DFT results

C₂₄H₁₅F₆O₈SbS₈ (P1̄)
functional: SevenNet-l3i5+D3(BJ) (machine-learned potential)
E_f: -0.50 eV/atom